DFT results

According to r2SCAN, Pt3Au5 in Cmmm has a Pt 5d contribution to N(E_F) in states per eV per Pt atom of 0.63 and an Au 5d contribution to N(E_F) in states per eV per Au atom of 0.16.

According to r2SCAN, Ti5Ru4In in P4/mmm has a resistivity–mean free path product along the worst axis of 144 ×10⁻¹⁶ Ω m².

According to r2SCAN+rVV10, ZrTeS in C2/m has an onset of interband transitions of 0.64 eV, a solar absorptance at zero transmittance of 60 %, a luminous transmittance T_lum for a 10 nm thin film of 41 %, a spectral width of the hyperbolic regime of 0.00 eV and a ⟨ε_2^inter⟩ (800–2500 nm) of 6.3.

According to r2SCAN, Ca3Sn4 in Immm has an imaginary part of the interband dielectric function at 0.5 eV of 20, an imaginary part of the interband dielectric function at 0.75 eV of 15, an imaginary part of the interband dielectric function at 1 eV of 16, an imaginary part of the interband dielectric function at 1.25 eV of 15, an imaginary part of the interband dielectric function at 1.5 eV of 9.5 and an imaginary part of the interband dielectric function at 2 eV of 16.

According to r2SCAN, Mg14ZnSb in P-6m2 has an unscreened free-carrier plasma energy ħω_p of 4.63 eV, an unscreened plasma energy (minimum over polarisation directions) of 4.28 eV, a lowest-energy plasmon of 11.52 eV, a plasmonic FOM (−Re ε/Im ε) at 633 nm of 1.7, a solar absorptance at zero transmittance of 16 % and a luminous transmittance T_lum for a 10 nm thin film of 18 %.

At the r2SCAN level, ErFe2Si2 in I4/mmm shows an enthalpy of formation of -0.6 eV/atom.

At the r2SCAN level, K3Zn2O4 in C2/c shows an ω_p of 0.95 eV, an RMS Fermi velocity of 0.97 ×10⁵ m/s, a ρ·λ of 58.7 ×10⁻¹⁶ Ω m², a ħω_p,min of 0.68 eV, a max. plasma freq. of 1.24 eV and a resistivity–mean free path product along the best axis of 38.9 ×10⁻¹⁶ Ω m².

According to r2SCAN, Rb2NaZrOF5 in I4mm has an absolute value of eQV_zz/h at the sodium nucleus of 1.34 MHz, a highest zero-field quadrupole resonance frequency of the Na nuclei of 0.669 MHz, a V_zz at the Zr nucleus of -10.1 ×10²¹ V/m², a (V_xx − V_yy)/V_zz at the Zr site of 0.00, an absolute value of eQV_zz/h at the zirconium nucleus of 42.9 MHz and a highest zero-field quadrupole resonance frequency of the Zr nuclei of 12.9 MHz.

According to r2SCAN, MgHf2ZrN4 in Imma has a wavelength of the reflectance dip of 450 nm and a dip reflectivity R_dip of 5 %.

According to r2SCAN, Sc2MgInN in P4/mmm has a Re(ε) at 633 nm of 9.3 and an imaginary relative permittivity (2nk) at 633 nm of 15.

According to r2SCAN, ScZrPt2Sn2 in R3m has a number of 3d electrons per scandium atom in filled states of 1.7, a Sc 3d-band center vs. E_F (occupied states) of -1.91 eV, a number of 4d electrons per zirconium atom in filled states of 2.9, a Zr 4d-band center vs. E_F (occupied states) of -2.13 eV, a number of 5d electrons per platinum atom in filled states of 8.9 and a Pt 5d-band center vs. E_F (occupied states) of -3.55 eV.

At the r2SCAN level, Sr8Ir2In in C2/m shows a magnetisation μ_0M of 0.022 T and a spin polarization ratio at the Fermi level of 0.0 %.

At the r2SCAN level, NbMoCr4 in F-43m shows a m(Nb) of 0.09 μB, a m(Mo) of 0.12 μB and a m(Cr) of 0.20 μB.

At the r2SCAN+U shifted to the HSE06 gap level, BiMnGeO5 in C2/c shows a refractive index n along [010] at λ = 589 nm of 2.18, a refractive index at 589 nm in a direction 9° from the a axis of 2.22 and a n(589 nm) nearly ⊥ ab of 2.28.

At the r2SCAN level, PaCo2Ir in P4/mmm shows an ω_p of 5.06 eV, an RMS Fermi velocity of 5.30 ×10⁵ m/s, a ρ·λ of 11.6 ×10⁻¹⁶ Ω m², a ħω_p,min of 5.00 eV, a max. plasma freq. of 5.10 eV and a resistivity–mean free path product along the best axis of 11.2 ×10⁻¹⁶ Ω m².

At the r2SCAN level, Np2S3 (neptunium(III) sulfide) in Pnma shows a magnitude of the Np spin magnetic moment with spin-orbit coupling of 3.52 μB and a total spin moment M_spin with spin–orbit coupling (SOC) of 7.73 μB per formula unit.